{"formula": "amorphous HfO2 surface bearing 6.7 OH groups per nm²", "case": "reaction O-H* + MoO2Cl2 → O-MoO2Cl* + HCl at a full inhibitor layer of bis(dimethylamino)dimethylsilane (bound by SiMe2(NMe2)2 + H* → SiC4H12N* + C2H7N; 1.7 per nm²), 1.19 nm² cell", "xc": "optB88-vdW//r2SCAN+rVV10", "remark": "not checked against measurements; a structure isn't fully relaxed; from a constrained structure, not a true saddle; one patch of a glass that a learned potential made", "ΔE‡ relative to the separated reactants [eV]": -0.90, "reaction barrier from the adsorbed state [eV]": 0.75, "shift of the transition-state energy by the inhibitor, inhibited less uninhibited surface, each at its best site [eV]": 0.07}
{"formula": "clean TiN (100) facet", "case": "reaction MoO2Cl2 → MoO2Cl* + Cl* at a full inhibitor layer of iodoethane (bound by EtI → C2H5* + I*; 1.7 per nm²), less one molecule per cell,, 1.78 nm² cell", "xc": "optB88-vdW//r2SCAN+rVV10", "remark": "not checked against measurements; an unconfirmed saddle; its electronic state is in doubt", "ΔE‡ relative to the separated reactants [eV]": -2.87, "reaction barrier from the adsorbed state [eV]": 1.23, "shift of the transition-state energy by the inhibitor, inhibited less uninhibited surface, each at its best site [eV]": 0.61}
{"formula": "clean (111) surface of copper", "case": "reaction [C8H17O3P]H* + Ru(EtCp)2 → [C8H17O3P]Ru(EtCp)* + EtCpH (Ru(EtCp)2 = bis(ethylcyclopentadienyl)ruthenium) at a full inhibitor layer of octylphosphonic acid (bound by OctPO3H2 → PC8H18O3* + ½ H2; 5.4 per nm²), 1.48 nm² cell, gas at 10 Pa", "xc": "transition-state theory on optB88-vdW//r2SCAN+rVV10", "remark": "not checked against measurements; from a constrained structure, not a true saddle; the final products' energy is unknown; with estimated vibrations", "log10 of the net rate per site in s⁻¹ at 150 °C, for this reaction in the absence of competing ones": -127.0, "log10 of the net rate per site in s⁻¹ at 250 °C, for this reaction in the absence of competing ones": -102.8, "log10 of the net rate per site in s⁻¹ at 350 °C, for this reaction in the absence of competing ones": -86.4}
{"formula": "amorphous SiO2 with 4.1 OH per nm²", "case": "reaction O-[C10H23Si]* + Ru(EtCp)2 → O-Ru(EtCp)* + [C10H23Si]EtCp (Ru(EtCp)2 = bis(ethylcyclopentadienyl)ruthenium) at a full inhibitor layer of (dimethylamino)dimethyl(octyl)silane (bound by SiMe2(nOct)(NMe2) + H* → SiC10H23* + C2H7N; 2.8 per nm²), 1.45 nm² cell", "xc": "r2SCAN+rVV10", "remark": "not checked against measurements; a structure isn't fully relaxed; from a constrained structure, not a true saddle; one patch of a glass that a learned potential made; the slab has a lower form", "ΔE‡ relative to the separated reactants [eV]": 4.46, "reaction barrier from the adsorbed state [eV]": 5.54}